DFT results

DFT-PBEsol run on aluminum nitride (AlN) (P6_3mc, no. 186), ordered Sc-for-Al substitution (1 per 6 Al sites), hexagonal wurtzite, P31m-symmetric Al5ScN6 cell with no net charge, shear deformation in the (10-10)[-12-10] system, otherwise stress-free finished: Cauchy shear stress at 1.4% shear strain = 1.31 GPa, Cauchy shear stress at 3.5% shear strain = 3.24 GPa, Cauchy shear stress at 7% shear strain = 6.22 GPa, Cauchy shear stress at 10.5% shear strain = 8.76 GPa, Cauchy shear stress at 14% shear strain = 10.7 GPa, Cauchy shear stress at 17.5% shear strain = 11.9 GPa